Calculated properties

tetragonal AgCs2F5 (P4/mmm, no. 123) | r2SCAN+D3(BJ) (remark: doubtful: it includes the strain energy of another functional's geometry) | ΔE_f -2.17 eV/atom